Simulation summary

Q: What does HSE06 give for monoclinic BiGeSbTe4 (Cm, monoclinic) (remark: doubtful: it includes the strain energy of another functional's geometry)?
A: The mixing enthalpy with respect to R3m GeSb$_2$Te$_4$ and R3m GeBi$_2$Te$_4$ is 1.149 meV atom⁻¹.